First-principles data

With r2SCAN on HSE06 geometries, we obtain for Al replacing Si adjacent to Al replacing Si in 4H-silicon carbide in P63mc (4H polytype, charge -1, spin 1/2, on the hexagonal site of Si and the hexagonal site of Si, about Cs symmetry, nucleus: Si with 4 C at 1.87 to 1.90 Å, 4.77 Å from the atom with the most spin, mean of 2 alike) (remark: rough, as it's sensitive to the k-mesh; the isotropic part lacks core polarization) an isotropic ²⁹Si hyperfine coupling a of 12.9 MHz and an axial ²⁹Si hyperfine coupling b (A∥ = a + 2b) of -2.72 MHz.
Calculations on B on Si's site next to Hf on Si's site in alpha-quartz SiO2 in P3221 (charge 0, spin 1/2, about C1 symmetry, nucleus: Si with 4 O at 1.60 to 1.65 Å, 3.02 Å from the atom with the most spin) with r2SCAN on HSE06 geometries (remark: the isotropic part lacks core polarization) yield an isotropic ²⁹Si hyperfine coupling a of 14.8 MHz and an axial ²⁹Si hyperfine coupling b (A∥ = a + 2b) of -0.62 MHz.
With PBEsol on HSE06 geometries, we obtain for a substitutional Se atom adjacent to a substitutional Te atom in Si (silicon) (charge +1, spin 1/2, about C3v symmetry, nucleus: Si with 4 Si at 2.34 to 2.36 Å, 5.79 Å from the atom with the most spin, mean of 3 alike) (remark: probably depends on the cell's size; sensitive to the k-mesh; the isotropic part lacks core polarization) an isotropic ²⁹Si hyperfine coupling a of -15.4 MHz and an axial ²⁹Si hyperfine coupling b (A∥ = a + 2b) of -0.48 MHz.
With PBEsol on HSE06 geometries, we obtain for a W interstitial defect in zinc-blende Si0.5Ge0.5 (an ordered alloy, charge +1, spin 1/2, about C3v symmetry, nucleus: Si with 4 Ge at 2.40 to 2.41 Å, 6.04 Å from the atom with the most spin, mean of 3 alike) (remark: sensitive to the k-mesh; the isotropic part lacks core polarization) an isotropic ²⁹Si hyperfine coupling a of -4.08 MHz and an axial ²⁹Si hyperfine coupling b (A∥ = a + 2b) of -1.20 MHz.
Calculations on a Si antisite on the Hf site adjacent to a Si antisite on the Hf site in HfSiO4 (hafnium orthosilicate) in I41/amd (charge +3, spin 3/2, about C1 symmetry, nucleus: Si with 4 O at 1.60 to 1.67 Å, part of the defect, 4.03 Å from the atom with the most spin) with HSE06 (remark: the isotropic part lacks core polarization) yield an isotropic ²⁹Si hyperfine coupling a of 0.10 MHz and an axial ²⁹Si hyperfine coupling b (A∥ = a + 2b) of -0.17 MHz.
Calculations on B on Si's site next to Ge on Si's site in β-Si3N4 in P63/m (charge 0, spin 1/2, about Cs symmetry, nucleus: Si with 4 N at 1.70 to 1.81 Å, 1.81 Å from the atom with the most spin) with r2SCAN on HSE06 geometries (remark: the isotropic part lacks core polarization) yield an isotropic ²⁹Si hyperfine coupling a of 24.2 MHz and an axial ²⁹Si hyperfine coupling b (A∥ = a + 2b) of 0.34 MHz.
Calculations on a N antisite on the O site adjacent to a N antisite on the O site in Si2N2O (disilicon dinitride oxide) in Cmc21 (charge +1, spin 1/2, about Cs symmetry, nucleus: Si with 4 N at 1.69 to 1.84 Å, 1.84 Å from the atom with the most spin, mean of 2 alike) with r2SCAN on HSE06 geometries (remark: the isotropic part lacks core polarization) yield an isotropic ²⁹Si hyperfine coupling a of 17.4 MHz and an axial ²⁹Si hyperfine coupling b (A∥ = a + 2b) of 0.62 MHz.